First-principles data

## the aqueous cleavage of the Si-C bond of Si(OH)3-CH3 (a cluster model of a low-k organosilicate) by two HF, 3 further explicit waters, etchant at 1 mol/L, its parts already together, associative path
PBE0-D3(BJ)/SMD//B3LYP-D4 results
remark: this method missed its lab check
effective activation Gibbs energy at 25 °C (maximum rise above the lowest preceding minimum, reactants included): 164.4 kJ mol⁻¹
lg(k/s⁻¹) per bond from Eyring theory at 25 °C and c(preassociated etchant) = 1 mol/L: -16.0

## the aqueous cleavage of the Si-N bond of Si(OSi(OH)3)(OH)2-NHSiH3 (a cluster model of nitride with silica on it) by HF with H3O⁺, 3 further explicit waters, etchant at 1 mol/L, its parts already together, associative path
ωB97M-V/SMD//B3LYP-D4 results
remark: this method missed its lab check; ωB97M-V's Si-N barriers are far below those from measured etch rates
effective activation Gibbs energy at 25 °C (maximum rise above the lowest preceding minimum, reactants included): 26.6 kJ mol⁻¹
lg(k/s⁻¹) per bond from Eyring theory at 25 °C and c(preassociated etchant) = 1 mol/L: 8.1

## wet-etch step in which aqueous HF2⁻ breaks the Ge-Si bond of Ge(OSiH3)(SiH3)2-SiH3 (cluster model for SiGe with native oxide on top), 3 further explicit waters, etchant at 1 mol/L, an alternative to the lowest path found, direct path with no adduct
LC-ωPBE-D3(BJ)/SMD//B3LYP-D4 results
remark: this method missed its lab check; ωB97M-V's barriers for Ge and SiGe are far above those from measured etch rates
effective activation Gibbs energy at 25 °C (maximum rise above the lowest preceding minimum, reactants included): 167.6 kJ mol⁻¹

## cleavage of the Si–C bond in SiF3-CH(SiH3)2 (model cluster for SiC or SiCO) by aqueous F⁻, 3 further explicit waters, etchant at 1 mol/L, associative path
PBE0-D3(BJ)/SMD//B3LYP-D4 results
remark: this method missed its lab check
overall free-energy barrier ΔG‡ (25 °C, largest climb from the reactants or any earlier minimum, even an off-pathway one): 110.4 kJ mol⁻¹
log10 of the Eyring rate constant per bond (s⁻¹) at 25 °C and 1 M etchant: -6.5

## Si–O bond scission in Si(CH3)3–OSiH3 (low-k SiCOH cluster model) by H3PO4 together with H3O⁺ in water, 3 further explicit waters, etchant at 1 mol/L, its parts already together, direct path with no adduct
r2SCAN-D4/SMD//B3LYP-D4 results
remark: this method missed its lab check
effective activation Gibbs energy at 25 °C (maximum rise above the lowest preceding minimum, reactants included): 91.1 kJ mol⁻¹
lg(k/s⁻¹) per bond from Eyring theory at 25 °C and c(preassociated etchant) = 1 mol/L: -3.2

## aqueous Si–N cleavage of the Si(NH2)3-NHSi(OH)3 cluster model of SiN_x with water as the reactant and H3PO4 as the promoter, 3 further explicit waters, etchant at 1 mol/L, an alternative to the lowest path found, associative path
ωB97M-V/C-PCM//B3LYP-D4 results
remark: this method missed its lab check; ωB97M-V's Si-N barriers are far below those from measured etch rates
effective activation Gibbs energy at 25 °C (maximum rise above the lowest preceding minimum, reactants included): 55.9 kJ mol⁻¹

## Si–O bond cleavage in Si(OH)3-OSi(OH)3 (a cluster model of SiO2) by OH⁻ in aqueous solution, 1 further explicit water, etchant at 1 mol/L, associative path
LC-ωPBE-D3(BJ)/SMD//B3LYP-D4 results
remark: this method missed its lab check; with so few waters the separated reactants lie too high, so the etchant seems too reactive
effective activation Gibbs energy at 25 °C (maximum rise above the lowest preceding minimum, reactants included): 54.6 kJ mol⁻¹
log10 of the Eyring rate constant per bond (s⁻¹) at 25 °C and 1 M etchant: 3.2

## the aqueous oxidation of the Si-Si bond of Si(OH)-Si at a corner of a ten-atom cage cut from silicon and capped with H, as on a (111) face (a cluster model of silicon) by H2O2, 3 further explicit waters, etchant at 1 mol/L, multistep oxidation
r2SCAN-D4/SMD//B3LYP-D4 results
remark: this method missed its lab check
effective activation Gibbs energy at 25 °C (maximum rise above the lowest preceding minimum, reactants included): 73.8 kJ mol⁻¹
log10 of the Eyring rate constant per bond (s⁻¹) at 25 °C and 1 M etchant: -0.1

## B-O bond cleavage in [BF(OH)2-OH]⁻ by HF in aqueous solution, 3 further explicit waters, etchant at 1 mol/L, dissociative path
DLPNO-CCSD(T)/CBS//B3LYP-D4 plus ωB97M-V/SMD solvation results
remark: this method missed its lab check
effective activation Gibbs energy at 25 °C (maximum rise above the lowest preceding minimum, reactants included): 36.5 kJ mol⁻¹
log10 of the Eyring rate constant per bond (s⁻¹) at 25 °C and 1 M etchant: 6.4

## the aqueous cleavage of the Si-N bond of Si(NH2)2-NH in the ring Si(NH2)2NH(SiH2NH) (a cluster model of silicon nitride) by HF2⁻, 3 further explicit waters, etchant at 1 mol/L, an alternative to the lowest path found, associative path
PBE0-D3(BJ)/SMD//B3LYP-D4 results
remark: this method missed its lab check; ωB97M-V's Si-N barriers are far below those from measured etch rates
effective activation Gibbs energy at 25 °C (maximum rise above the lowest preceding minimum, reactants included): 41.4 kJ mol⁻¹

## aqueous cleavage of the Si-H bond of Si(OSiH3)3-H (a cluster model of silicon's native oxide) by water (helped by HF), 3 further explicit waters, etchant at 1 mol/L, an alternative to the lowest path found, associative path
ωB97M-V/SMD//B3LYP-D4 results
remark: this method missed its lab check
effective activation Gibbs energy at 25 °C (maximum rise above the lowest preceding minimum, reactants included): 133.3 kJ mol⁻¹

## the aqueous cleavage of the Si-O bond of Si(NHSiH3)(OSiH3)(OH)-OSiH3 (a cluster model of silicon oxynitride) by HF2⁻, 3 further explicit waters, etchant at 1 mol/L, associative path
ωB97M-V/C-PCM//B3LYP-D4 results
remark: this method missed its lab check
effective activation Gibbs energy at 25 °C (maximum rise above the lowest preceding minimum, reactants included): 49.7 kJ mol⁻¹
log10 of the Eyring rate constant per bond (s⁻¹) at 25 °C and 1 M etchant: 4.1

## aqueous cleavage of the Si-O bond of Si(OSiH3)(OH)2-OSiH3 (a cluster model of SiO2) by water (helped by acetic acid), 3 further explicit waters, etchant at 1 mol/L, associative path
PBE0-D3(BJ)/SMD//B3LYP-D4 results
remark: this method missed its lab check
effective activation Gibbs energy at 25 °C (maximum rise above the lowest preceding minimum, reactants included): 76.6 kJ mol⁻¹
log10 of the Eyring rate constant per bond (s⁻¹) at 25 °C and 1 M etchant: -0.6

## aqueous oxidation of the Si-P bond of SiH2(OH)-PH2 (a cluster model of phosphorus-doped silicon) by HO2⁻, 3 further explicit waters, etchant at 1 mol/L, multistep oxidation
DLPNO-CCSD(T)/CBS//B3LYP-D4 plus ωB97M-V/SMD solvation results
remark: this method missed its lab check
effective activation Gibbs energy at 25 °C (maximum rise above the lowest preceding minimum, reactants included): 40.1 kJ mol⁻¹
log10 of the Eyring rate constant per bond (s⁻¹) at 25 °C and 1 M etchant: 5.8

## the aqueous cleavage of the Si-O bond of Si(OSiH3)(OH)2-OH (a cluster model of SiO2) by HF2⁻, 3 further explicit waters, etchant at 1 mol/L, associative path
LC-ωPBE-D3(BJ)/SMD//B3LYP-D4 results
remark: this method missed its lab check
effective activation Gibbs energy at 25 °C (maximum rise above the lowest preceding minimum, reactants included): 52.7 kJ mol⁻¹
log10 of the Eyring rate constant per bond (s⁻¹) at 25 °C and 1 M etchant: 3.6

## cleavage of the Ge–Ge bond in the Ge cluster model Ge(GeH3)(OH)2-GeH3 by aqueous HF2⁻, 3 further explicit waters, etchant at 1 mol/L, associative path
ωB97M-V/SMD//B3LYP-D4 results
remark: this method missed its lab check; a lower path may exist; ωB97M-V's barriers for Ge and SiGe are far above those from measured etch rates
effective activation Gibbs energy at 25 °C (maximum rise above the lowest preceding minimum, reactants included): 130.8 kJ mol⁻¹
log10 of the Eyring rate constant per bond (s⁻¹) at 25 °C and 1 M etchant: -10.1
base-10 logarithm of the second-order rate constant per bond in L/(mol·s) from the Eyring equation at 25 °C and infinite dilution: -10.1